| Compound | System | Functional | Remark | abs. face-to-face vacuum-level offset [eV] |
|---|---|---|---|---|
| a free-standing (001) film of 6 cation layers cut from monoclinic (P21/c) HfO2 | with 2 NH3 taken up on each face per 26 Å² cell | r2SCAN on r2SCAN+rVV10 geometries | not checked against measurements; sensitive to the arrangement of H | 0.00 |